Simulation summary

Task: estimate the RPBE//r²SCAN+rVV10 result for the reaction NH3(g) → NH2* + H* (dissociative adsorption) at two top atoms that surface each other across a trough (bare Si and bare Si) on otherwise hydrogen-terminated Si(110) surface (surface supercell of 1.25 nm²) (remark: r2SCAN+rVV10 missed its lab check on barriers).
Answer: activation barrier (from the adsorbed state) 0.17 eV, transition-state energy (relative to the separated reactants) -1.00 eV and reverse barrier 0.96 eV